Computed values

Cs2BaIn4B4N4 [P-6m2] by r²SCAN+rVV10 => density 4.42 g cm⁻³, energy relative to the most stable decomposition products 54 meV/atom, atomisation energy per atom 4.82 eV/atom, DOS at the Fermi level 0.38 per eV per atom
K6TaNb5O18 [Pmm2] by r2SCAN => density 5.00 g cm⁻³, energy relative to the most stable decomposition products 2 meV/atom, atomisation energy per atom 6.01 eV/atom